Calculated properties

crystal; case; method; remark; result
(101) face of α-cristobalite (SiO2) bearing 4.9 OCH3 groups per square nanometer; reaction OMe* + SiMe3(NMe2) → NMe2* + SiMe3(OMe) (SiMe3(NMe2) = (dimethylamino)trimethylsilane), 1.63 nm² slab cell, gas phase at 10 Pa; transition-state theory on r²SCAN+rVV10; "this method missed its lab check on sticking probabilities; a lower, reacted state exists"; "log10 of the net rate per site in s⁻¹, ignoring competing reactions (150 °C) -20.9; log10 of the net rate per site in s⁻¹, ignoring competing reactions (250 °C) -17.8; log10 of the net rate per site in s⁻¹, ignoring competing reactions (350 °C) -15.7; log10 of the net rate per site in s⁻¹, ignoring competing reactions (450 °C) -14.2"
bare β-Si3N4(0001); etch step CF3I(g) → CF2 (on 1 N) + F (on 1 Si) + I (on 1 Si) (CF3I breaking its C-I bond), 1.50 nm² cell; transition-state theory on r²SCAN+rVV10; "not checked against measurements; the surface is metastable, as it has a lower form"; "log10 of the rate of crossing the barrier in s⁻¹ (from the gas at 1 Torr, per free site, 250 °C) -1.5; log10 of the rate of crossing the barrier in s⁻¹ (from the gas at 1 Torr, per free site, 600 °C) -0.2; log10 of the rate constant of crossing the barrier in s⁻¹ (from the adsorbed state, 25 °C) -11.6; log10 of the rate constant of crossing the barrier in s⁻¹ (from the adsorbed state, 250 °C) -1.0; log10 of the rate constant of crossing the barrier in s⁻¹ (from the adsorbed state, 600 °C) 4.7"
interstitial C near the interface of SiO2 with the ±c faces of 4H-SiC; 1.0 Å into the amorphous SiO2 from interface 1, the Si face, (0001), of 4H-SiC against SiO2, bonded to 1 H + 1 O + 1 Si at charge +2, bonded to 1 O + 3 Si at charge -2; HSE06; "one site in one model; the defect moves or rebonds away from this site; this method missed its lab check"; effective correlation energy U (charge +1) -0.73 eV
amorphous HfO2 surface with an OH density of 6.7 nm⁻²; reaction O-H* + MoO2Br2 → O-MoO2Br* + HBr, 1.19 nm² surface unit cell; HSE06-D3(BJ)//r²SCAN+rVV10; "r2SCAN+rVV10 missed its lab check on barriers; one patch of a glass that a learned potential made"; "activation barrier (from the adsorbed state) 0.79 eV; transition-state energy (relative to the separated reactants) -1.27 eV"
gas-phase negative ion formation via e⁻ + NiF3 → NiF2⁻ + F; -; CCSD(T)//ωB97X-D3(BJ); not checked against measurements; thermochemical threshold energy at 0 K -0.46 eV
gas-phase reaction SiBr3I⁻ → SiBr2I⁻ + Br; -; ωB97M-V//ωB97X-D3(BJ); not checked against measurements; dissociation energy at 0 K 1.87 eV
gas-phase reaction e + CuHF → CuF + H⁺ + 2e; -; r²SCAN-D4//ωB97X-D3(BJ); not checked against measurements; thermochemical threshold energy at 0 K 15.73 eV
amorphous InGaZnO4 quenched at 270 K/ps; "In atom (with a share of the trapped electrons; neighbours O at 2.14, 2.23, 2.24, 2.38 and 2.63 Å; nearest metal In at 2.80 Å; 5.23 Å from the defect) at an O vacancy holding one H (charge -1; as H on metal; the missing O was bonded to 2 In and 2 Ga; nearest metals Ga at 1.8 Å, Ga at 2.3 Å, In at 2.5 Å, Zn at 3.4 Å and In at 3.5 Å)"; r2SCAN; "a learned potential made the glass; the structure isn't a minimum in HSE06; it may ionize in a larger cell; metals trap two of the electrons, and in HSE06 such forms are almost never as stable as charge +1; includes a lasting rearrangement of the glass"; gain of s electrons in the atom's sphere (relative to the same atom without the defect) 0.11